## Al3As2Sb [P3m1]
DFT (PBEsol) results
remark: without LO-TO splitting
highest optical phonon frequency at Γ: 368 cm-1

## Cs4RbF5 [C2/m]
SevenNet-l3i5 (machine-learned potential) results
mean atomic volume: 27.7 Å³/atom